First-principles data

We ran hybrid DFT (HSE06) on the Va_W-Mo_W complex in 2H-tungsten(IV) sulfide (remark: Mo_W–v_W(-3) may not be converged; v_W(-3) may not be converged) and found that its pair binding energy (positive = bound) for n-type limit, E_F = E_c is 0.03 eV.